Ga2NCl (P-6m2) was studied in r2SCAN+rVV10, where its reciprocal of the direction-averaged inverse hole effective mass equals 1.412 m0.

ScGe2SbTe5 (P3m1) (-0.8% biaxial strain in the (0001) plane) was studied in rVV10, where its reciprocal of the direction-averaged inverse hole effective mass equals 0.159 m0, its E_strained − E_unstrained equals 0.961 meV per atom and its mean in-plane stress (negative in compression) equals -0.643 GPa.

TaAlBa2O6 (P4/mmm) (on the lattice of Sr2AlTaO6) was studied in PBEsol (remark: doubtful), where its reciprocal of the direction-averaged inverse hole effective mass equals 1.325 m0.

Within PBE, a sheet of Bi2In2SeTe5 is found to have a reciprocal of the direction-averaged inverse hole effective mass of 0.244 m0.

Within PBE, Na2LaLuS4 (C2/m) is found to have a reciprocal of the direction-averaged inverse hole effective mass of 0.672 m0.

Within PBEsol+D3(BJ), Cs2CuBiF6 (Fm-3m) is found to have a reciprocal of the direction-averaged inverse hole effective mass of 1.042 m0.

Within rSCAN, rock salt MgO (-3% uniaxial strain along [111]) is found to have a reciprocal of the direction-averaged inverse hole effective mass of 0.878 m0.

Within vdW-DF-cx, ScInO3 (P3m1) (+2.4% biaxial strain in the (11-20) plane) (remark: doubtful) is found to have a reciprocal of the direction-averaged inverse hole effective mass of 1.223 m0.

GaAl3N4 (Cm) (+1% biaxial strain in the (001) plane) was studied in PBE+D3, where its reciprocal of the direction-averaged inverse hole effective mass equals 0.687 m0, its E_strained − E_unstrained equals 2.456 meV per atom and its mean in-plane stress (negative in compression) equals 3.651 GPa.

Within PBEsol, Sc3InN4 (R-3m) (+1.2% uniaxial strain along [1-100]) is found to have a reciprocal of the direction-averaged inverse hole effective mass of 0.394 m0.

Within PBEsol, OsSbS (P21/c) (+4.5% uniaxial strain along [100]) (remark: doubtful) is found to have a reciprocal of the direction-averaged inverse hole effective mass of 0.579 m0 and an E_strained − E_unstrained of 26.79 meV per atom.

Within PBEsol, LaMg4NaP4 (P2/m) is found to have a reciprocal of the direction-averaged inverse hole effective mass of 0.356 m0, a Voigt–Reuss–Hill shear modulus of 38.13 GPa and a VRH Young's modulus of 93.90 GPa.

Within BLYP, HfBaSi3O9 (P-6c2) (+1.6% biaxial strain in the (0001) plane, other dimensions held) (remark: doubtful) is found to have a reciprocal of the direction-averaged inverse hole effective mass of 2.843 m0.

Within LDA, HfGe2SiO8 (Pmmm) (+0.5% uniaxial strain along [001]) is found to have a reciprocal of the direction-averaged inverse hole effective mass of 1.801 m0.

Sn5MgO6 (Pm) was studied in PBE, where its reciprocal of the direction-averaged inverse hole effective mass equals 0.832 m0.

Ta2O5 (Pmmn) (+3% uniaxial strain along [001], other dimensions held) was studied in PBE, where its reciprocal of the direction-averaged inverse hole effective mass equals 2.268 m0.

HfSiO4 (F-43m) (+1% biaxial strain in the (111) plane) was studied in PBEsol (remark: doubtful), where its reciprocal of the direction-averaged inverse hole effective mass equals 1.808 m0.

YScAlN3 (C2/m) (+1.2% uniaxial strain along [001]) was studied in PBE, where its reciprocal of the direction-averaged inverse hole effective mass equals 0.431 m0, its E_strained − E_unstrained equals 0.543 meV per atom and its axial stress under uniaxial loading (tensile positive) equals 1.260 GPa.

ordered Na2S0.5Se0.5 (P4/mmm) (-1% biaxial strain in the (001) plane) was studied in AM05 (remark: doubtful), where its reciprocal of the direction-averaged inverse hole effective mass equals 0.866 m0.

Within AM05, AlIn2Cu3O6 (C2/m) (remark: doubtful) is found to have a reciprocal of the direction-averaged inverse hole effective mass of 3.734 m0.

ordered AlSb0.25As0.75 (P3m1) was studied in RPBE+D3, where its reciprocal of the direction-averaged inverse hole effective mass equals 0.272 m0.

Within revPBE, ordered Mg0.25Zn0.75O (Pmm2) (remark: doubtful) is found to have a reciprocal of the direction-averaged inverse hole effective mass of 0.662 m0.

TaSbO5 (Pmc2_1) was studied in PBEsol, where its reciprocal of the direction-averaged inverse hole effective mass equals 1.967 m0, its Voigt–Reuss–Hill shear modulus equals 68.91 GPa, its VRH Young's modulus equals 181.2 GPa, its ν_VRH equals 0.315 and its longitudinal wave speed cL in a polycrystal equals 6.197 km/s.

AlGaInN3 (Cm) (+1.12% shear strain between [001] and [010]) was studied in PBE, where its reciprocal of the direction-averaged inverse hole effective mass equals 0.352 m0, its E_strained − E_unstrained equals 0.450 meV per atom and its shear stress τ equals 1.020 GPa.